DFT results

a-InGaZnO₄ (cooling rate 270 K/ps), Ga atom (bonded to 5 O; 2.81 Å from the defect) at interstitial H (charge +1; as a hydroxyl; nearest metals In at 2.6 Å, In at 2.7 Å, In at 2.8 Å, Ga at 2.8 Å and Zn at 2.9 Å) | HSE06 on r²SCAN geometries (remark: such values missed their lab check; a learned potential made the glass; includes a lasting rearrangement of the glass) | quadrupole coupling C_Q of ⁷¹Ga: -27.5 MHz